Computed values

When an O atom (bonded to 2 Si at 1.58 to 1.82 Å with an angle of 89°; 2.4 Å from the defect's centre; 2.3 Å into the amorphous SiO2 from the interface) at interstitial O (charge -2; 4.1 Å into the amorphous SiO2 from the interface) in a stack of (100)-oriented orthorhombic HfO2 on amorphous SiO2 is calculated with HSE06 (remark: one small model of the interface; atoms move off their sites), the net charge on O from ground-state IAO population analysis is -0.96 e.